DFT results

## gaseous CHClI2, name: chlorodiiodomethane
ωB97M-V//ωB97X-D3(BJ) results
I(5p) character of the attached electron's orbital after anion fragmentation: 98 %